First-principles data

ordered Hf0.25Zr0.25Ti0.5Si2 [Cm, monoclinic] was studied in r2SCAN, where its lattice constant a equals 7.197 Å, its lattice constant b equals 7.211 Å, its lattice constant c equals 7.321 Å and its β of the conventional cell equals 104.2 °.

Within PBEsol+D3(BJ), CuPt-ordered GaP0.5As0.5 [R3m, rhombohedral] is found to have a calculated band gap of 0.98 eV. As measured, GaP0.5As0.5 (alloy, F-43m) has a band gap of 2.05 eV.

Within LDA, Ni2AsI [P-6m2, hexagonal] is found to have a volume of 16.6 Å³/atom.

Within AM05, the NiFe2Ru(110) surface [P4/mmm, tetragonal] (8.4 Å film) is found to have a magnetic moment of 1.63 μB/atom.

Neutral H at an interstitial site in 6R-tantalum disulfide (24-atom cell) was studied in vdW-DF, where its density of states within about 0.4 eV of the Fermi level equals 0.433 states/eV per atom.

Within PBE, Ge at the Bi position in wittichenite (BiCu3S3) (1 in 4) is found to have a lattice constant a of 6.853 Å, a lattice constant b of 7.844 Å, a lattice constant c of 10.19 Å, a mean distance from the doped site to its 3 nearest neighbours of 2.448 Å and a change in volume per atom of -1.010 %.

P at the Ge position (3-fold site) in ordered Sn0.25Si1.25Ge0.5C [P3m1, trigonal] (25% P) was studied in PBE+D3, where its density of states within about 0.4 eV of the Fermi level equals 0.234 states/eV per atom.

Within PBE, NiTiGe2 [Pmn21, orthorhombic] is found to have a formation energy of -0.32 eV/atom.

Within SevenNet-l3i5 (machine-learned potential), the (001) facet of YNbO4 (yttrium niobate) [P2/c, monoclinic] (10.5 Å film) is found to have a surface energy of 0.80 J/m2.

the Heusler Co2MnSb(110) surface (8.4 Å film) was studied in PBEsol, where its surface energy equals 1.57 J/m2.

A (001)-cut slab of Al2Co (about 8 Å thick) was studied in PBE (remark: doubtful), where its density of states within about 0.2 eV of the Fermi level equals 1.182 states/eV per atom.

Nb at the Ti position in ordered Zr0.5Ti0.5O2 [C2/m, monoclinic] (1 in 6) was studied in r2SCAN, where its substitution energy equals 2.02 eV.

Within rev-vdW-DF2, a neutral Te monovacancy (next to 2 Hf and 1 Ti) in a sheet of ordered Hf0.5Ti0.5Te2 (36-atom cell, from the pure elements) (remark: doubtful: it includes the strain energy of another functional's geometry) is found to have a formation energy of 2.28 eV.

Within PBEsol, the β-silver telluride(001) surface [P21/c, monoclinic] (3.8 Å film) (remark: doubtful) is found to have a work function of 3.79 eV.

Mg3ZnO4 [Pm-3m] was studied in GW (G0W0@PBE), where its calculated band gap equals 4.46 eV.

A neutral Al monovacancy in Ba2AlTaO6 (barium aluminum tantalate) [P4/mmm, tetragonal] (40-atom cell) was studied in PBEsol, where its net spin moment of the cell equals 3.002 μB and its largest spin moment on one atom equals 0.286 μB.

Sn2Cu3Ni3 [Pmm2, orthorhombic] was studied in PBEsol, where its density of states within about 0.4 eV of the Fermi level equals 0.523 states/eV per atom.

Pb at the Sb position (site 1 of 3) in a sheet of BiSb3Se2Te4 (1 in 6) was studied in PBEsol (remark: doubtful: the moment doesn't fit the electron count, so bands are partly filled on this k-mesh), where its net spin moment of the cell equals 0.772 μB and its largest spin moment on one atom equals 0.056 μB.

Within PBE, a 2D form of ordered W0.5Mo0.5Se2 [Pmmn, orthorhombic] (1 layer) (remark: doubtful: it includes the strain energy of another functional's geometry) is found to have a formation energy of -0.60 eV/atom.

Within PBE, the wurtzite cadmium selenide(10-10) surface [P63mc, hexagonal] (3.7 Å film) is found to have an ionization potential of 5.53 eV. In experiments on CdSe (wurtzite, P63mc), the ionisation energy is 6.5 eV.

the InBiS3(010) surface [P21/m, monoclinic] (7.7 Å film) was studied in PBEsol, where its surface energy equals 0.40 J/m2.

Within r2SCAN+rVV10, a 2D form of Zr3S4Se2 [C2/m, monoclinic] (2 layers) is found to have a hole mass (harmonic mean over directions) of 0.238 m_e.

Neutral antisite Al on the Si sublattice in Al3Pd4Si [R3, rhombohedral] (32-atom cell) was studied in PBE, where its mean outward shift of the defect site's first shell of neighbours equals 0.012 Å and its largest shift of a host atom equals 0.051 Å.

Within PBEsol, ordered Sc0.6Al0.4N [Immm, orthorhombic] is found to have a formation energy of -1.73 eV/atom.